First-principles data

## Au3 Bi3 In4 (#156)
r²SCAN results
formation energy per atom: -0.1 eV atom⁻¹

## Pd2SnPbF12 (R-3m)
PBEsol results
formation energy per atom: -1.7 eV atom⁻¹

## Mg2 S3 Se2 Te1 Zn4 (#8)
LDA results
remark: doubtful: it includes the strain energy of another functional's geometry
formation energy per atom: -0.8 eV atom⁻¹

## Nb1 O2 (#2)
vdW-DF2 results
remark: doubtful: it includes the strain energy of another functional's geometry
formation energy per atom: -2.8 eV atom⁻¹
measured: Nb1 O2 (I41/a): formation enthalpy = -790 kJ/mol

## Cu2 F4 O4 Pb1 Sr3 (#38)
SevenNet-l3i5 (machine-learned potential) results
formation energy per atom: -2.4 eV atom⁻¹

## Al1 Mg2 Na1 S3 Se1 (#8)
PBEsol results
formation energy per atom: -1.3 eV atom⁻¹

## In2Ga2TeSe2S (Pm)
rev-vdW-DF2 results
formation energy per atom: -0.5 eV atom⁻¹

## Ga1 In1 Te5 (#36)
r2SCAN+D3(BJ) results
formation energy per atom: -0.3 eV atom⁻¹